An N atom (bonded to 4 Ga at 1.93 to 1.98 Å; 3.1 Å from the defect's centre; 6.0 Å into the GaN from the interface at the N face (000-1) of GaN) at an N vacancy (charge +1; 6.0 Å into the GaN from the interface at the N face (000-1) of GaN) in a stack of Si3N4 on the polar faces of GaN was studied in hybrid DFT (HSE06) (remark: one small model of the interface), where its ground-state N partial charge from intrinsic atomic orbitals equals -0.84 e.
Within hybrid DFT (HSE06), an added N atom (bonded to 1 N at 1.16 Å and 1 Al at 1.94 Å with an angle of 170°; 1.8 Å into the amorphous Al2O3 from the interface) at an O vacancy with 2 N in place of 2 O beside it (charge +5; spin moment 1 μB; 0.9 Å into the amorphous Al2O3 from the interface) in a stack of amorphous Al2O3 on amorphous InGaZn4O7 (remark: one small model of the interface; includes a wider rearrangement of the stack; atoms move off their sites) is found to have a ground-state N partial charge from intrinsic atomic orbitals of -0.15 e.